Simulation summary

* an isolated pair of neutral Mg and Al atoms, lowest electronic state found, classical scattering by the repulsive part of the potential, by centre-of-mass energy: scalar-relativistic ωB97M-V (remark: not checked against measurements) momentum transfer cross-section σmt at a collision energy of 100 eV 2.47 Å², momentum transfer cross-section σmt at a collision energy of 300 eV 1.36 Å², momentum transfer cross-section σmt at a collision energy of 1000 eV 0.569 Å², momentum transfer cross-section σmt at a collision energy of 3000 eV 0.225 Å²
* isolated neutral Mo–Mo diatomic system, lowest electronic state found, classical scattering by the repulsive part of the potential, by centre-of-mass energy: scalar-relativistic r2SCAN (remark: not checked against measurements) momentum transfer cross-section σmt at a collision energy of 100 eV 4.35 Å², momentum transfer cross-section σmt at a collision energy of 300 eV 2.96 Å², momentum transfer cross-section σmt at a collision energy of 1000 eV 1.74 Å², momentum transfer cross-section σmt at a collision energy of 3000 eV 0.917 Å²